Simulation summary

Ca2PtCd (Fm-3m) / r²SCAN / magnetic moment 0.00 μ_B/atom
Sn3(BO3)F3 (R3) / r²SCAN+rVV10 / ΔE$_{f}$ -2.06 eV/atom
ZrO$_{2}$ (P2$_{1}$/m, No. 11) / r²SCAN+rVV10 / magnetic moment 0.00 μ_B/atom
HfNBr (Pmmn, No. 59) / r²SCAN+D4 / magnetic moment 0.00 μ_B/atom
TlPb2Ta3O10 (Pmm2) / DD-r²SCANH with spin-orbit coupling / calculated energy gap 4.07 eV
RbB$_{5}$C (P4/nmm, No. 129) / r²SCAN / crystallographic density D$_{x}$ 3.46 g/cm^3 / energy above the convex hull of competing phases -19 meV/atom / cohesive energy of the solid 5.73 eV/atom
Mg$_{2}$MnAs$_{2}$ (P$\bar{3}$m1, No. 164) / HSE06 / calculated energy gap 1.11 eV
ThGa$_{2}$B$_{2}$ (I4/mmm, No. 139) / r²SCAN / crystallographic density D$_{x}$ 8.84 g/cm^3 / energy above the convex hull of competing phases 512 meV/atom / cohesive energy of the solid 4.84 eV/atom / N(E$_{F}$) 0.40 per eV per atom
Na2TiSi2O7·2H2O (C2) / r²SCAN / magnetic moment 0.00 μ_B/atom
MgPd$_{2}$Sn (Fm$\bar{3}$m, No. 225) / r²SCAN / line resistivity at 8 nm linewidth and 300 K (square cross-section, r2SCAN) 23.2 uOhm cm
NaRhIn$_{2}$ (Cmcm, No. 63) / r²SCAN / crystallographic density D$_{x}$ 6.86 g/cm^3 / energy above the convex hull of competing phases 72 meV/atom / cohesive energy of the solid 3.14 eV/atom / N(E$_{F}$) 0.38 per eV per atom
NaCuO (Cmme) / r²SCAN / electron effective mass 0.74 m₀